DFT results

near-interface Si dangling-bond defect backed by one Si and two O in SiO2 on Si(110), 1.4 Å into the amorphous SiO2 from interface 1, total charge 0, reaction: Si• + HF → Si-F + H
functional: r2SCAN+rVV10
remark: one path at one site in one model; not checked against measurements
reaction energy from separated reactants to separated products: -0.77 eV

DB_Si (Ge2Si back-bond configuration) near the Si0.75Ge0.25(001)/SiO2/HfO2 interface (Si0.75Ge0.25 at the in-plane lattice constant of Si), 0.6 Å into the Si0.75Ge0.25 from interface 4, the lower (001) face of Si0.75Ge0.25 against SiO2, total charge 0, reaction: Si• + H2 → Si-H + H
functional: RPBE
remark: one path at one site in one model; an end point may not be fully relaxed; the same calculation in HSE06 missed its lab check
reaction energy from separated reactants to separated products: 1.49 eV

Si4O5N2/Si(001) interface, Si dangling bond (backed by three Si, a centre of the Pb family) near the interface, 0.9 Å into the Si from interface 1, total charge 0, reaction: Si• + H2 → Si-H + H
functional: r2SCAN+rVV10
remark: one path at one site in one model; the same calculation in HSE06 missed its lab check
reaction energy from separated reactants to separated products: 1.44 eV

a C dangling bond (backed by three Si, a C adatom on the hollow site) near the interface of SiO2 on the polar faces of 4H-SiC (model 4), 0.5 Å into the amorphous SiO2 from interface 1, the Si face, (0001), of 4H-SiC against SiO2, total charge 0, reaction: C• + H2 → C-H + H
functional: r2SCAN+rVV10
remark: one path at one site in one model; the same calculation in HSE06 missed its lab check
reaction energy from separated reactants to separated products: 0.04 eV

Ge dangling bond back-bonded to two Ge and one O near the SiO2/Ge(001) interface, 0.6 Å into the Ge from interface 1, total charge 0, reaction: Ge• + H2 → Ge-H + H
functional: HISS
remark: one path at one site in one model; not checked against measurements
reaction energy from separated reactants to separated products: 1.28 eV

dangling bond on a Si atom back-bonded to three Si, near the interface between SiO2 and Si-strained Si0.75Ge0.25(001), 0.8 Å into the Si0.75Ge0.25 from interface 2, total charge 0, reaction: Si• + HF → Si-F + H
functional: LC-ωPBE
remark: one path at one site in one model; not checked against measurements
reaction energy from separated reactants to separated products: 0.28 eV

threefold-coordinated N with a dangling bond (bonded to three Ga) near Si3N4/GaN interfaces on polar GaN faces, 0.8 Å into the GaN from interface 2, the N face, (000-1), of GaN against Si3N4, total charge 0, reaction: N• + H2 → N-H + H
functional: r2SCAN
remark: one path at one site in one model; not checked against measurements
reaction energy from separated reactants to separated products: -0.16 eV

a Ge dangling bond (backed by three Ge) near the interface of GeO2 on Ge(001) (model 2), 0.2 Å into the Ge from interface 2, total charge 0, reaction: Ge• + H2 → Ge-H + H
functional: LC-ωPBE
remark: one path at one site in one model; not checked against measurements
reaction energy from separated reactants to separated products: 1.18 eV

a Si dangling bond (backed by two Si and one O) near the interface of HfSiO4 on Si(001), 0.6 Å into the Si from interface 2, the lower (001) face of Si against HfSiO4, total charge 0, reaction: Si• + HF → Si-F + H
functional: r2SCAN
remark: one path at one site in one model; not checked against measurements
reaction energy from separated reactants to separated products: -0.09 eV